formula; symmetry; system; theory; remark; computed band-gap energy [eV]
tetragonal NaCuSe (1 0 0); P4/nmm; 4.0 Å film; DFT (PBEsol); doubtful: the gap is so narrow that the bands may be crossed or inverted; 0.02